Relaxed structures from a DFT study of NH3 adsorbed on Ru(10-15) precovered with 1.2 dmbd per nm²

They can include metastable forms and reference structures, such as a clean host or a free molecule. Learned potentials proposed many of the starting structures, and made any amorphous part.

A slab (C12H23NRu100), relaxed in rev-vdW-DF2 with the first 50 atoms held:
136
Lattice="14.2115 0 0 -6.4626 11.9131 0 0 0 25" pbc="T T F"
Ru 7.378 0.919 6
Ru 6.086 3.301 6
Ru 4.793 5.684 6
Ru 3.501 8.067 6
Ru 2.208 10.449 6
Ru 0.273 0.148 6.134
Ru -1.02 2.53 6.134
Ru -2.312 4.913 6.134
Ru -3.605 7.296 6.134
Ru -4.897 9.678 6.134
Ru 4.793 1.058 6.803
Ru 3.501 3.441 6.803
Ru 2.208 5.824 6.803
Ru 0.916 8.206 6.803
Ru -0.377 10.589 6.803
Ru 11.899 0.287 6.937
Ru 10.607 2.67 6.937
Ru 9.314 5.053 6.937
Ru 8.022 7.435 6.937
Ru 6.729 9.818 6.937
Ru 2.208 1.198 7.607
Ru 0.916 3.581 7.607
Ru -0.377 5.963 7.607
Ru -1.669 8.346 7.607
Ru -2.962 10.729 7.607
Ru 9.314 0.427 7.741
Ru 8.022 2.81 7.741
Ru 6.729 5.192 7.741
Ru 5.437 7.575 7.741
Ru 4.144 9.957 7.741
Ru -0.377 1.338 8.411
Ru -1.669 3.72 8.411
Ru -2.962 6.103 8.411
Ru -4.254 8.485 8.411
Ru -5.547 10.868 8.411
Ru 6.729 0.567 8.544
Ru 5.437 2.949 8.544
Ru 4.144 5.332 8.544
Ru 2.852 7.714 8.544
Ru 1.559 10.097 8.544
Ru 11.25 1.477 9.214
Ru 9.957 3.86 9.214
Ru 8.665 6.242 9.214
Ru 7.372 8.625 9.214
Ru 6.08 11.008 9.214
Ru 4.144 0.706 9.348
Ru 2.852 3.089 9.348
Ru 1.559 5.471 9.348
Ru 0.267 7.854 9.348
Ru -1.026 10.237 9.348
Ru 8.667 1.623 10.02
Ru 7.379 4.004 10.023
Ru 6.088 6.391 10.018
Ru 4.79 8.773 10.007
Ru 3.505 11.15 10.016
Ru 1.564 0.852 10.116
Ru 0.276 3.233 10.119
Ru -1.017 5.615 10.124
Ru -2.313 7.994 10.116
Ru -3.608 10.377 10.111
Ru 6.074 1.764 10.777
Ru 4.787 4.147 10.766
Ru 3.496 6.521 10.79
Ru 2.201 8.905 10.794
Ru 0.904 11.286 10.793
Ru 11.893 3.348 10.948
Ru 10.586 5.753 10.941
Ru 9.309 8.132 10.929
Ru 13.182 0.986 10.951
Ru 8.005 10.509 10.951
Ru 3.476 1.892 11.62
Ru -1.697 11.408 11.611
Ru 10.577 1.112 11.728
Ru 9.285 3.497 11.742
Ru 2.198 4.262 11.656
Ru 8.003 5.878 11.727
Ru 0.886 6.649 11.66
Ru 6.715 8.261 11.716
Ru -0.401 9.039 11.653
Ru 5.419 10.646 11.729
Ru 0.876 2.02 12.344
Ru -1.712 6.787 12.344
Ru -2.993 9.179 12.324
Ru -4.26 11.577 12.319
Ru -0.427 4.395 12.35
Ru 7.995 1.249 12.461
Ru 6.681 3.638 12.465
Ru 5.379 6.015 12.473
Ru 4.088 8.398 12.471
Ru 2.79 10.779 12.479
Ru 12.597 2.195 13.13
Ru 11.284 4.582 13.081
Ru 10.027 6.98 13.144
Ru 8.716 9.375 13.146
Ru 7.453 11.722 13.118
Ru 2.9 6.217 13.228
Ru 1.607 8.582 13.23
Ru 5.443 1.404 13.289
Ru 4.158 3.807 13.296
Ru 0.323 10.935 13.267
H 11.035 0.816 14.768
H 6.719 7.269 14.841
N 11.571 1.667 14.987
C 5.889 0.238 15.134
H 3.216 0.681 15.121
H 5.988 8.859 15.077
C 8.148 8.9 15.142
C 8.188 10.353 15.083
H 10.9 2.397 15.249
H 8.468 6.157 15.187
C 9.416 6.703 15.182
C 9.401 8.146 15.244
C 5.874 1.681 15.349
C 4.596 2.386 15.338
H 7.261 3.372 15.318
H 7.212 10.841 15.29
H 2.434 2.24 15.388
C 4.521 3.832 15.418
C 6.823 8.217 15.391
H -3.38 9.806 15.423
H -1.445 11.555 15.42
H 0.385 11.663 15.422
H 8.021 1.78 15.473
H -5.181 10.894 15.515
C 3.312 1.636 15.657
H 5.425 4.392 15.669
H 10.217 6.204 15.74
H -2.689 8.198 15.683
H 12.193 1.484 15.78
C 7.145 2.376 15.774
C -3.584 8.813 15.846
H 3.623 4.235 15.899
H 6.717 8.002 16.471
H 3.276 1.431 16.744
H 7.164 2.498 16.874
H -3.734 8.928 16.936

A slab (C12H23NRu100), relaxed in rev-vdW-DF2 with the first 50 atoms held:
136
Lattice="14.2115 0 0 -6.4626 11.9131 0 0 0 25" pbc="T T F"
Ru 7.378 0.919 6
Ru 6.086 3.301 6
Ru 4.793 5.684 6
Ru 3.501 8.067 6
Ru 2.208 10.449 6
Ru 0.273 0.148 6.134
Ru -1.02 2.53 6.134
Ru -2.312 4.913 6.134
Ru -3.605 7.296 6.134
Ru -4.897 9.678 6.134
Ru 4.793 1.058 6.803
Ru 3.501 3.441 6.803
Ru 2.208 5.824 6.803
Ru 0.916 8.206 6.803
Ru -0.377 10.589 6.803
Ru 11.899 0.287 6.937
Ru 10.607 2.67 6.937
Ru 9.314 5.053 6.937
Ru 8.022 7.435 6.937
Ru 6.729 9.818 6.937
Ru 2.208 1.198 7.607
Ru 0.916 3.581 7.607
Ru -0.377 5.963 7.607
Ru -1.669 8.346 7.607
Ru -2.962 10.729 7.607
Ru 9.314 0.427 7.741
Ru 8.022 2.81 7.741
Ru 6.729 5.192 7.741
Ru 5.437 7.575 7.741
Ru 4.144 9.957 7.741
Ru -0.377 1.338 8.411
Ru -1.669 3.72 8.411
Ru -2.962 6.103 8.411
Ru -4.254 8.485 8.411
Ru -5.547 10.868 8.411
Ru 6.729 0.567 8.544
Ru 5.437 2.949 8.544
Ru 4.144 5.332 8.544
Ru 2.852 7.714 8.544
Ru 1.559 10.097 8.544
Ru 11.25 1.477 9.214
Ru 9.957 3.86 9.214
Ru 8.665 6.242 9.214
Ru 7.372 8.625 9.214
Ru 6.08 11.008 9.214
Ru 4.144 0.706 9.348
Ru 2.852 3.089 9.348
Ru 1.559 5.471 9.348
Ru 0.267 7.854 9.348
Ru -1.026 10.237 9.348
Ru 8.673 1.626 10.012
Ru 7.383 4.001 10.015
Ru 6.084 6.386 10.021
Ru 4.792 8.767 10.023
Ru 3.498 11.16 10.018
Ru 1.563 0.85 10.114
Ru 0.27 3.231 10.116
Ru -1.024 5.616 10.116
Ru -2.309 8.001 10.119
Ru -3.6 10.381 10.121
Ru 6.082 1.759 10.794
Ru 4.78 4.14 10.795
Ru 3.487 6.529 10.776
Ru 2.201 8.91 10.767
Ru 0.914 11.287 10.793
Ru 13.178 0.973 10.919
Ru 11.886 3.351 10.946
Ru 10.586 5.76 10.95
Ru 8.011 10.502 10.938
Ru 9.306 8.121 10.954
Ru 2.179 4.253 11.616
Ru 0.887 6.651 11.626
Ru 10.597 1.116 11.727
Ru 3.478 1.895 11.655
Ru 9.299 3.502 11.742
Ru 7.989 5.883 11.727
Ru 6.698 8.261 11.726
Ru -0.384 9.028 11.655
Ru 5.406 10.641 11.707
Ru -1.696 11.415 11.659
Ru 0.875 2.036 12.325
Ru -0.413 4.41 12.328
Ru -1.713 6.788 12.341
Ru -3.012 9.167 12.349
Ru -4.263 11.565 12.319
Ru 7.97 1.249 12.473
Ru 6.67 3.633 12.478
Ru 5.407 6.015 12.461
Ru 4.091 8.399 12.466
Ru 2.793 10.78 12.476
Ru 12.616 2.217 13.143
Ru 11.305 4.588 13.087
Ru 10.007 6.976 13.133
Ru 8.726 9.386 13.118
Ru 7.413 11.715 13.144
Ru 5.488 1.435 13.231
Ru 0.311 10.985 13.229
Ru 4.202 3.785 13.27
Ru 2.858 6.168 13.288
Ru 1.571 8.569 13.295
H 8.459 5.54 14.733
H 5.039 10.813 14.82
N 9.023 6.363 14.988
C 7.708 10.503 15.014
H 10.622 0.411 15.06
C 3.324 5.011 15.139
H 0.643 5.436 15.131
C 14.077 0.029 15.246
C 12.769 0.669 15.174
H 6.841 9.875 15.239
C 12.608 2.103 15.29
C 3.299 6.455 15.345
H 8.382 7.091 15.321
C 2.016 7.152 15.338
H 4.667 8.158 15.299
H 1.153 1.789 15.351
H 2.455 4.413 15.431
H 4.286 4.532 15.427
H -0.144 6.993 15.391
C 1.934 8.597 15.417
H 8.672 10.065 15.351
C 5.048 11.76 15.38
H 2 0.242 15.495
H 5.447 6.575 15.455
H 11.635 2.438 15.671
H -0.767 2.698 15.669
H 9.664 6.109 15.745
C 0.738 6.395 15.661
H 2.833 9.164 15.67
C 1.075 0.772 15.765
C 4.567 7.163 15.761
H 1.032 8.995 15.897
H 4.945 11.529 16.458
H 0.705 6.195 16.748
H 1.027 0.852 16.868
H 4.591 7.289 16.86

A slab (C12H23NRu100), relaxed in rev-vdW-DF2 with the first 50 atoms held:
136
Lattice="14.2115 0 0 -6.4626 11.9131 0 0 0 25" pbc="T T F"
Ru 7.378 0.919 6
Ru 6.086 3.301 6
Ru 4.793 5.684 6
Ru 3.501 8.067 6
Ru 2.208 10.449 6
Ru 0.273 0.148 6.134
Ru -1.02 2.53 6.134
Ru -2.312 4.913 6.134
Ru -3.605 7.296 6.134
Ru -4.897 9.678 6.134
Ru 4.793 1.058 6.803
Ru 3.501 3.441 6.803
Ru 2.208 5.824 6.803
Ru 0.916 8.206 6.803
Ru -0.377 10.589 6.803
Ru 11.899 0.287 6.937
Ru 10.607 2.67 6.937
Ru 9.314 5.053 6.937
Ru 8.022 7.435 6.937
Ru 6.729 9.818 6.937
Ru 2.208 1.198 7.607
Ru 0.916 3.581 7.607
Ru -0.377 5.963 7.607
Ru -1.669 8.346 7.607
Ru -2.962 10.729 7.607
Ru 9.314 0.427 7.741
Ru 8.022 2.81 7.741
Ru 6.729 5.192 7.741
Ru 5.437 7.575 7.741
Ru 4.144 9.957 7.741
Ru -0.377 1.338 8.411
Ru -1.669 3.72 8.411
Ru -2.962 6.103 8.411
Ru -4.254 8.485 8.411
Ru -5.547 10.868 8.411
Ru 6.729 0.567 8.544
Ru 5.437 2.949 8.544
Ru 4.144 5.332 8.544
Ru 2.852 7.714 8.544
Ru 1.559 10.097 8.544
Ru 11.25 1.477 9.214
Ru 9.957 3.86 9.214
Ru 8.665 6.242 9.214
Ru 7.372 8.625 9.214
Ru 6.08 11.008 9.214
Ru 4.144 0.706 9.348
Ru 2.852 3.089 9.348
Ru 1.559 5.471 9.348
Ru 0.267 7.854 9.348
Ru -1.026 10.237 9.348
Ru 8.675 1.618 10.01
Ru 7.382 4.002 10.019
Ru 6.088 6.384 10.025
Ru 4.791 8.77 10.021
Ru 3.505 11.152 10.016
Ru 1.571 0.851 10.118
Ru 0.275 3.231 10.111
Ru -1.026 5.612 10.112
Ru -2.317 7.997 10.119
Ru -3.603 10.379 10.121
Ru 6.08 1.76 10.791
Ru 4.795 4.139 10.765
Ru 3.496 6.515 10.778
Ru 2.197 8.903 10.793
Ru 0.906 11.289 10.794
Ru 13.17 0.987 10.93
Ru 11.887 3.356 10.947
Ru 10.6 5.743 10.938
Ru 8.005 10.512 10.946
Ru 9.302 8.135 10.955
Ru 2.188 4.269 11.621
Ru 0.879 6.653 11.612
Ru 10.588 1.117 11.734
Ru 3.478 1.904 11.654
Ru 9.295 3.508 11.713
Ru 8.004 5.887 11.723
Ru 6.703 8.258 11.728
Ru -0.4 9.031 11.651
Ru 5.412 10.647 11.745
Ru -1.699 11.416 11.663
Ru 0.879 2.027 12.331
Ru -0.383 4.421 12.317
Ru -1.701 6.794 12.327
Ru -4.304 11.549 12.346
Ru -3.013 9.167 12.35
Ru 7.973 1.235 12.471
Ru 6.68 3.618 12.475
Ru 5.397 6 12.467
Ru 4.112 8.401 12.463
Ru 2.799 10.761 12.477
Ru 12.611 2.216 13.126
Ru 8.687 9.372 13.13
Ru 7.409 11.779 13.076
Ru 5.502 1.422 13.229
Ru 11.317 4.568 13.155
Ru 10.034 6.973 13.153
Ru 0.316 10.96 13.229
Ru 4.163 3.788 13.297
Ru 2.853 6.178 13.29
Ru 1.586 8.599 13.265
H 8.495 4.094 14.859
H 6.645 9.383 14.857
N 7.607 9.053 15
H 9.334 2.553 15.063
C 11.843 3.416 15.061
H 1.012 4.693 15.081
C 2.116 7.17 15.141
C 10.659 4.257 15.154
C 9.662 6.585 15.226
H 7.571 8.048 15.198
H 11.643 2.344 15.262
C 3.19 4.9 15.335
C 10.812 5.702 15.253
H 8.67 6.128 15.336
H 5.475 6.569 15.332
H 1.873 3.178 15.36
C 9.32 3.601 15.396
C 4.353 4.04 15.427
H -1.21 5.826 15.411
C 3.307 6.355 15.357
H 1.135 6.772 15.417
H 2.24 8.235 15.435
H -1.435 3.763 15.511
H 4.571 8.087 15.522
C 1.851 4.243 15.631
H -2.057 7.372 15.581
H 5.315 4.48 15.699
C -2.117 6.298 15.81
C 4.586 7.021 15.801
H 9.788 7.519 15.787
H 8.011 9.539 15.805
H 4.184 3.062 15.894
H 9.09 3.621 16.478
H 1.642 4.325 16.714
H -2.112 6.177 16.91
H 4.697 6.946 16.899

A slab (C12H23NRu100), relaxed in rev-vdW-DF2 with the first 50 atoms held:
136
Lattice="14.2115 0 0 -6.4626 11.9131 0 0 0 25" pbc="T T F"
Ru 7.378 0.919 6
Ru 6.086 3.301 6
Ru 4.793 5.684 6
Ru 3.501 8.067 6
Ru 2.208 10.449 6
Ru 0.273 0.148 6.134
Ru -1.02 2.53 6.134
Ru -2.312 4.913 6.134
Ru -3.605 7.296 6.134
Ru -4.897 9.678 6.134
Ru 4.793 1.058 6.803
Ru 3.501 3.441 6.803
Ru 2.208 5.824 6.803
Ru 0.916 8.206 6.803
Ru -0.377 10.589 6.803
Ru 11.899 0.287 6.937
Ru 10.607 2.67 6.937
Ru 9.314 5.053 6.937
Ru 8.022 7.435 6.937
Ru 6.729 9.818 6.937
Ru 2.208 1.198 7.607
Ru 0.916 3.581 7.607
Ru -0.377 5.963 7.607
Ru -1.669 8.346 7.607
Ru -2.962 10.729 7.607
Ru 9.314 0.427 7.741
Ru 8.022 2.81 7.741
Ru 6.729 5.192 7.741
Ru 5.437 7.575 7.741
Ru 4.144 9.957 7.741
Ru -0.377 1.338 8.411
Ru -1.669 3.72 8.411
Ru -2.962 6.103 8.411
Ru -4.254 8.485 8.411
Ru -5.547 10.868 8.411
Ru 6.729 0.567 8.544
Ru 5.437 2.949 8.544
Ru 4.144 5.332 8.544
Ru 2.852 7.714 8.544
Ru 1.559 10.097 8.544
Ru 11.25 1.477 9.214
Ru 9.957 3.86 9.214
Ru 8.665 6.242 9.214
Ru 7.372 8.625 9.214
Ru 6.08 11.008 9.214
Ru 4.144 0.706 9.348
Ru 2.852 3.089 9.348
Ru 1.559 5.471 9.348
Ru 0.267 7.854 9.348
Ru -1.026 10.237 9.348
Ru 8.675 1.618 10.01
Ru 7.382 4.002 10.018
Ru 6.088 6.385 10.025
Ru 4.791 8.77 10.021
Ru 3.504 11.152 10.016
Ru 1.571 0.851 10.118
Ru 0.275 3.231 10.111
Ru -1.026 5.612 10.112
Ru -2.317 7.997 10.119
Ru -3.603 10.379 10.121
Ru 6.079 1.761 10.791
Ru 4.794 4.139 10.764
Ru 3.496 6.516 10.778
Ru 2.197 8.903 10.793
Ru 0.906 11.289 10.794
Ru 13.17 0.988 10.93
Ru 11.887 3.356 10.947
Ru 10.6 5.744 10.938
Ru 8.005 10.511 10.946
Ru 9.302 8.135 10.955
Ru 2.188 4.269 11.621
Ru 0.879 6.653 11.612
Ru 10.588 1.118 11.734
Ru 3.478 1.905 11.654
Ru 9.294 3.508 11.714
Ru 8.003 5.887 11.723
Ru 6.702 8.258 11.728
Ru -0.4 9.031 11.651
Ru 5.412 10.648 11.745
Ru -1.7 11.416 11.663
Ru 0.88 2.028 12.331
Ru -0.382 4.421 12.317
Ru -1.701 6.793 12.327
Ru -4.304 11.549 12.346
Ru -3.013 9.167 12.35
Ru 7.973 1.235 12.471
Ru 6.68 3.618 12.475
Ru 5.396 6 12.467
Ru 4.112 8.402 12.463
Ru 2.799 10.761 12.477
Ru 12.61 2.216 13.126
Ru 8.687 9.372 13.13
Ru 7.409 11.779 13.076
Ru 5.502 1.423 13.229
Ru 11.319 4.568 13.154
Ru 10.032 6.972 13.154
Ru 0.315 10.961 13.229
Ru 4.163 3.79 13.298
Ru 2.852 6.179 13.29
Ru 1.585 8.601 13.265
H 8.501 4.062 14.857
H 6.663 9.441 14.883
N 7.606 9.051 14.998
H 9.362 2.535 15.067
C 11.858 3.436 15.061
H 1.005 4.706 15.081
C 2.115 7.18 15.139
C 10.661 4.259 15.154
C 9.636 6.574 15.221
H 7.512 8.042 15.155
H 11.676 2.36 15.263
C 3.183 4.909 15.336
C 10.795 5.706 15.254
H 8.647 6.109 15.316
H 5.472 6.569 15.337
H 1.862 3.19 15.366
C 9.332 3.584 15.396
C 4.345 4.046 15.428
H -1.23 5.863 15.418
C 3.303 6.363 15.356
H 1.133 6.785 15.417
H 2.242 8.246 15.431
H -1.424 3.797 15.507
H 4.572 8.093 15.512
C 1.843 4.256 15.633
H -2.101 7.393 15.599
H 5.308 4.484 15.702
C -2.145 6.318 15.819
C 4.583 7.029 15.8
H 9.745 7.509 15.784
H 8.046 9.478 15.818
H 4.174 3.068 15.895
H 9.101 3.605 16.479
H 1.633 4.343 16.715
H -2.14 6.187 16.918
H 4.691 6.962 16.899
